Crystal & Space group & Method & E$_{form}$ [eV/atom] \\
\hline
CuSbSr & P-6m2, hexagonal & DFT-LDA & -0.7 \\
AlSbTeZn & R3m, rhombohedral & r2SCAN meta-GGA & -0.4 \\